[Zn(C<sub>4</sub>H<sub>4</sub>O<sub>6</sub>)(H<sub>2</sub>O)<sub>5</sub>] species in an aqueous medium, octahedral, singlet, ligand bound by 1 carboxyl O, protonated at alcohol O ×2; ligand, in any protonation state: L-tartrate by B3LYP-D4/C-PCM with no outer waters => Zn–O coordination distance for the bound carboxyl group 2.078 Å, shortest Zn–O(aqua) bond length 2.119 Å, largest Zn–O<sub>w</sub> bond distance 2.150 Å
[Zn(C<sub>2</sub>H<sub>3</sub>O<sub>2</sub>)(OH)(H<sub>2</sub>O)<sub>3</sub>] species in an aqueous medium, trigonal bipyramidal, singlet, ligand bound by 1 carboxyl O; ligand, in any protonation state: acetate by B3LYP-D4/C-PCM with no outer waters => Zn–O coordination distance for the bound carboxyl group 2.009 Å, Zn–OH distance 1.907 Å, shortest Zn–O(aqua) bond length 2.095 Å, largest Zn–O<sub>w</sub> bond distance 2.256 Å